Within HSE06, an interface-adjacent O vacancy for o-Hf0.5Zr0.5O2(100) on a-SiO2 (0.3 Å into the orthorhombic Hf0.5Zr0.5O2 from interface 1, at a site bonded to 1 Hf + 1 Si + 1 Zr) (remark: one site in one model; this method missed its lab check) is found to have a trap level Et(+2/0) referenced to EV of orthorhombic Hf0.5Zr0.5O2 of 3.86 eV, a transition level below conduction band of orthorhombic Hf0.5Zr0.5O2 (+2/0) of 1.71 eV, an E(+2/0) − EV, with EV of amorphous SiO2 of 4.43 eV, a thermodynamic transition level (+2/0), energy below the conduction band minimum of amorphous SiO2 of 3.05 eV, a trap level Et(0/-1) referenced to EV of orthorhombic Hf0.5Zr0.5O2 of 5.02 eV and a transition level below conduction band of orthorhombic Hf0.5Zr0.5O2 (0/-1) of 0.54 eV.